DFT results

Within HSE06 (partly with r²SCAN force constants) + T-matrix and Boltzmann transport, a phosphorus dopant on an oxygen site (P_{O}) in alpha-aluminum oxide in #167 (q = +5, P relaxed off-site to a vacancy–interstitial-like geometry, no electron–phonon scattering, defect density 1e20 cm⁻³, isotropic average) (remark: the same calculation in r2SCAN missed its lab check on dopants that give free carriers) is found to have a lattice thermal conductivity at 300 K with defect scattering from the mass difference only of 36.4 W/m·K. Li on In's site in ZnInGaO4 in R3m (ordered model, charge -2, no free-carrier scattering, 1e20 defects/cm³, averaged over directions) was studied in PBEsol (partly with r²SCAN force constants) + T-matrix and Boltzmann transport (remark: the same calculation in r2SCAN missed its lab check on dopants that give free carriers; the real, disordered material conducts heat much less well; rough, as an atom is too loosely held to be harmonic), where its lattice thermal conductivity at 300 K with defect scattering from the mass difference only equals 21.5 W/m·K.